Al<sub>4</sub>InP<sub>5</sub> [Imm2], +6.75% shear strain between [100] and [001] / r²SCANh / theoretical smallest valence-to-conduction band gap at the same k-point: 2.211 eV
ZnAlBSe4 [I-4], on the lattice of ZnAlBS4 / B1WC / theoretical VBM–CBM gap: 3.4 eV